Calculated properties

Task: estimate the PBE result for ordered Hf₀.₂₅Ti₀.₇₅Si (space group Pm) (biaxially strained by -0.75% in the (001) plane).
Answer: DOS near E_F (about ±0.2 eV) 0.305 states/eV per atom, E_strain 1.661 meV per atom and average in-plane stress (tensile positive) -2.102 GPa